{"compound": "a-InGaZnO₄ model prepared by cooling at 3 K/ps", "system": "O atom (bonded to 2 In, 1 Ga and 1 Zn at 1.90 to 2.31 Å), defect-free, quenched sample 5", "method": "LAK on r2SCAN geometries", "remark": "such values missed their lab check; a learned potential made the glass; the sign means little, as η is near 1", "nuclear quadrupole coupling constant C_Q of ¹⁷O [MHz]": 2.82}